Computed values

Q: What does r²SCAN+SOC give for Sr₂AlAu (No. 38)?
A: The N(E) within ~0.2 eV of EF is 0.721 states/eV per atom and the average vF is 3.821 10⁵ m/s.

Task: estimate the DFT-PBEsol result for TaCr₂N (No. 65).
Answer: N(E) within ~0.2 eV of EF 0.713 states/eV per atom and average vF 3.125 10⁵ m/s

Task: estimate the SCAN+rVV10 result for VMoAs₂ (No. 164) (lattice fixed to that of VMoP₂).
Answer: N(E) within ~0.2 eV of EF 0.462 states/eV per atom and average vF 3.962 10⁵ m/s

Task: estimate the vdW-DF3-opt1 result for Ta₄Si₂CN (No. 164).
Answer: N(E) within ~0.2 eV of EF 0.349 states/eV per atom

Q: What does WC give for NbTaW (No. 74)?
A: The N(E) within ~0.2 eV of EF is 0.426 states/eV per atom.

Task: estimate the r²SCAN+SOC result for SrCr₂C₂ (No. 139).
Answer: N(E) within ~0.2 eV of EF 0.452 states/eV per atom, maximum spin magnetic moment on a single atom 2.092 μ_B and magnitude of the largest atomic orbital magnetic moment 0.004 μ_B

Task: estimate the HSE12+SOC result for Mg₂BiN (No. 166).
Answer: N(E) within ~0.2 eV of EF 0.096 states/eV per atom

Task: estimate the HLE17 result for ScTe (No. 194) (external pressure of 4.5 GPa).
Answer: N(E) within ~0.2 eV of EF 0.707 states/eV per atom

Q: What does DFT-PBEsol give for IrCo7 (Fm-3m)?
A: The N(E) within ~0.2 eV of EF is 1.312 states/eV per atom, the spin polarisation near the Fermi level is -44.36 %, the G_Hill is 125.8 GPa, the E_Hill is 320.8 GPa, the elastic stiffness coefficient c11 is 341.4 GPa and the elastic stiffness coefficient c12 is 186.1 GPa.

Task: estimate the LDA+SOC result for Sc₂VAlN (No. 123).
Answer: N(E) within ~0.2 eV of EF 0.688 states/eV per atom, maximum spin magnetic moment on a single atom 0.585 μ_B and magnitude of the largest atomic orbital magnetic moment 0.012 μ_B

Task: estimate the DFT-HSE06 result for SnWS₂Se₂ (No. 8).
Answer: N(E) within ~0.2 eV of EF 0.240 states/eV per atom

Task: estimate the DFT-r2SCAN result for Cu₅S₄Te (No. 160).
Answer: N(E) within ~0.2 eV of EF 0.776 states/eV per atom